With DFT-HSE06, we obtain for near-interface oxygen vacancy in a-Al2O3/a-SiO2 (a-Al2O3 side, 1.2 Å from interface 1, site with 3 Al nearest neighbors) (remark: one site in one model; shallow levels aren't counted; a nearby site is lower; a lower state of another sort isn't counted; includes a wider rearrangement of the stack; a lower structure may be missing) a stable charge with the Fermi level at the VBM of amorphous Al2O3 of 2 e and a stable charge with the Fermi level at the CBM of amorphous Al2O3 of 0.00 e.

With harmonic transition-state theory on RPBE//rev-vdW-DF2, we obtain for ring opening of adsorbed cyclo[C(C)CCHCHCH] to CCHCHCHCC* on Rh(211) a log10 of the forward rate constant in s⁻¹ (200 °C) of 6.0, a log10 of the forward rate constant in s⁻¹ (300 °C) of 7.3, a log10 of the forward rate constant in s⁻¹ (400 °C) of 8.3 and a log10 of the backward rate constant in s⁻¹ (300 °C) of 2.3.

With r²SCAN+rVV10//rev-vdW-DF2, we obtain for the reaction Al(N(CH3)2)2(Cp)* → Al(N(CH3)2)2* + (Cp)* on Al/Ni-terminated NiAl(110) (remark: this method puts whole depositions too far uphill) a reaction energy (each species adsorbed separately) of -0.25 eV.

Calculations on Al on Zr's site next to interstitial H in monoclinic ZrO2 in P21/c (charge 0, C1 symmetry) with DFT-r2SCAN yield a bond length H-O (at the defect, 72-site cell, one k-point) of 0.971 Å, a distance H···O (to the nearest acceptor that the defect's H faces, 72-site cell, one k-point) of 2.128 Å, a mean distance from Al to 3 O neighbours (for the defect's Al, 72-site cell, one k-point) of 1.908 Å and a net spin moment of 0 μB.

With r²SCAN+rVV10 on rescaled PBEsol geometries, we obtain for the ledge along [010] on the (100) surface terminated by the Al layer of RuAl in Pm-3m, cubic (unreconstructed, one layer high, from the vicinal (201) surface with terraces 6.0 Å wide, second lowest-energy edge termination in PBEsol at midway chemical potentials, whose least coordinated atom is Al with 8 neighbours, with 0.5 fewer Al atoms per period than the crystal and its terraces would have) (remark: such dipoles came out smaller than the few measured ones) a step dipole moment per period (positive if it lowers the work function) of -0.596 D.

Calculations on the reaction Ru(dmbd)(CO)3 → Ru(CO)3* + dmbd* (Ru(dmbd)(CO)3 = tricarbonyl(2,3-dimethylbutadiene)ruthenium) on bare molybdenum(110) (1.12 nm² periodic slab model) with RPBE//r²SCAN+rVV10 (remark: r2SCAN+rVV10 missed its lab check on barriers; from a constrained structure, not a true saddle) yield an activation barrier (from the adsorbed state) of 1.13 eV and a transition-state energy (relative to the separated reactants) of -1.24 eV.

Calculations on Lu-doped wurtzite AlN with Lu on 16.7% of cation sites ((0001) film, +1% biaxial strain, one Al40Lu8N48 SQS) with DFT-r2SCAN (remark: not checked against measurements) yield a lattice constant a of 3.243 Å and a lattice constant c of 5.014 Å.

With HSE06-D3(BJ)//r²SCAN+rVV10 with a CCSD(T) cluster correction, we obtain for the etch step (*O)3ZrF + HCl(g) → (*O)2ZrClF···*OH (HCl adding across the Zr-O back bond; Zr in place of the reacting Si atom) on α-cristobalite SiO2(101) slab terminated by 4.9 single Si–OH groups per nm² of surface (lateral cell size: 1.63 nm²) (remark: r2SCAN+rVV10 missed its lab check on barriers; a lower adsorbed state, with the proton already passed, may exist) an activation barrier (from the adsorbed state) of 0.36 eV.